Computed values

[LAK ΔSCF on r2SCAN geometries] amorphous InGaZnO4 of low density (5.24 g/cm³), O atom (neighbours Ga at 1.88 Å (which has 4 O), In at 2.10 Å (6 O), Zn at 2.22 Å (5 O), In at 2.36 Å (5 O); 2.82 Å from the defect) at an O vacancy (charge +2; the missing O was bonded to 1 In, 1 Ga and 2 Zn; nearest metals In at 2.3 Å, Zn at 2.4 Å, Zn at 2.5 Å, Ga at 2.8 Å and Zn at 3.4 Å) (remark: not checked against measurements; a learned potential made the glass; without the cell's charged background, about 0.2 eV higher per unit of positive charge): O 1s BE shift vs. mean O BE of the defect-free film = 0.31 eV